Simulation summary

Br migration by the interstitial mechanism in TiAl3 (space group I4/mmm) (at rest Br takes a site of Al and pushes that atom out, at the highest saddle for diffusion within the (001) plane, Br next to 3 Al and 2 Ti, host Al displaced off the lattice sites) was studied in r²SCAN, where its vibrational energy ħω of Br in the fixed host (lowest of three modes) equals 20 meV, its vibrational energy ħω of Br in the fixed host (middle of three modes) equals 25 meV and its vibrational energy ħω of Br in the fixed host (highest of three modes) equals 38 meV. Within PBEsol at r2SCAN's lattice, the complex formed by an interstitial H atom and N replacing O in HfO2 (space group Pca21, orthorhombic) (charge +2, at a 3-fold site of O, C1 symmetry, local vibrational mode: the 2nd highest of 4, a bend or wag of H across its bond to N) is found to have a harmonic wavenumber of 1320 cm-1. Within r²SCAN, Mg on La's site in cubic La2O3 (space group Ia-3) (on the 8a site with 6 O neighbours at a mean 2.45 Å) is found to have a distance from the Mg atom to its nearest neighbour, O (charge +2) of 2.00 Å, a displacement of the Mg atom from the lattice site (charge +2) of 0.62 Å, a distance from the Mg atom to its nearest neighbour, O (charge +1) of 2.06 Å, a displacement of the Mg atom from the lattice site (charge +1) of 0.52 Å, a distance from the Mg atom to its nearest neighbour, O (charge -1) of 2.11 Å and a displacement of the Mg atom from the lattice site (charge -1) of 0.34 Å. In2O3 (Ia-3) with P on 3.12% of the In sites (9.5×10²⁰ cm⁻³) (periodic array of neutral dopants, site beside 6 O, at the undoped r2SCAN lattice, site symmetry 2, no spin-orbit coupling) was studied in LAK on r2SCAN geometries (remark: the same calculation in HSE06 missed its lab check), where its calculated change in the band gap (undoped host with as many electrons in jellium) equals -0.015 eV, its rise of the absorption edge (undoped host with as many electrons in jellium) equals 1.671 eV, its optical effective mass (undoped host with as many electrons in jellium) equals 0.462 m_e and its unscreened plasma energy (undoped host with as many electrons in jellium) equals 2.39 eV. Within ωB97X-D3(BJ), the pre-reaction complex of the gas-phase ligand exchange SnH(CH3)3 + BH3 → SnH2(CH3)2 + BH2CH3 (singlet) is found to have a Sn-C distance (bond that the reaction breaks) of 2.12 Å, a Sn-C Mayer bond order (bond that the reaction breaks) of 1.09, a B-H distance (bond that the reaction breaks) of 1.23 Å, a B-H Mayer bond order (bond that the reaction breaks) of 0.77, a Sn-H distance (bond that the reaction forms) of 2.22 Å and a Sn-H Mayer bond order (bond that the reaction forms) of 0.18. Within ωB97M-V//r2SCAN+rVV10, the reaction O-Ni(EtCp)* + H2O → O-Ni(OH)* + EtCpH (co-reactant's ligand exchange; following O-H* + Ni(EtCp)2 → O-Ni(EtCp)* + EtCpH; the grafted Ni is bonded to one O and one OH of the surface) on OH-terminated α-cristobalite SiO2(101), 4.9 single SiOH/nm² (1.63 nm² cell) (remark: not checked against measurements) is found to have an adsorption energy before reaction (negative if bound) of -0.77 eV, a reaction energy (from the separated reactants to the separated products) of 0.86 eV, a reaction energy (from the separated reactants to the adsorbed products, before desorption) of 0.06 eV and a desorption energy of the gaseous product of 0.80 eV. the dissociation of adsorbed Pt(C2H5)F5 into adsorbed Pt(C2H4)F5 and H on Pt(111) was studied in optB88-vdW//rev-vdW-DF2 (remark: the same calculation in rev-vdW-DF2 missed its lab check; further bonds break past the saddle), where its activation barrier from the adsorbed reactant equals 1.09 eV. Within DFT-LDA, monoclinic HfO2, space group P21/c, with Sr on 3.12% and W on 3.12% of cation sites (stress-free, one quasi-random Hf30SrWO64 cell) is found to have a mean static permittivity (at fixed strain) of 18.2, a lowest principal static permittivity (at fixed strain) of 14.7, a middle principal static permittivity (at fixed strain) of 19.0 and a highest principal static permittivity (at fixed strain) of 20.9.